Simulation summary

Task: estimate the DFT-PBEsol result for a substitutional nickel impurity at the germanium site (Ni_{Ge}) in zinc blende GeSi (ordered model, charge q = 0) (remark: rough, as its electronic state depends on the k-points).
Answer: distance between Ni and its 4 nearest Si neighbours 2.21 angstrom

Q: What does DFT (r2SCAN) give for interstitial Ni in diamond cubic Si [Fd-3m] (neutral)?
A: The distance between Ni and its 3 nearest Si neighbours is 2.29 angstrom and the interatomic distance r between Ni and its 4th–6th closest Si atoms is 2.36 angstrom.